Formula  Case  Functional  Remark  Stable charge with the Fermi level at the VBM of Al0.25Ga0.75N [e]  Stable charge with the Fermi level at the CBM of Al0.25Ga0.75N [e]
N vacancy in the near-interface region of SiO2 on polar-face Al0.25Ga0.75N  3.2 Å into the Al0.25Ga0.75N from interface 2, the N face, (000-1), of Al0.25Ga0.75N against SiO2, at a site bonded to 2 Al + 2 Ga  TASK  one site in one model; shallow levels aren't counted; includes a wider rearrangement of the stack  3  -1